Calculated properties

crystal  space group  method  magnetic moment [μB/atom]
AuCoCu  P3m1, trigonal  HISS  0.7